[HSE06] LiHSe [Cc], -1.6% uniaxial strain along [001]: average volume per atom = 18.2 Å³ per atom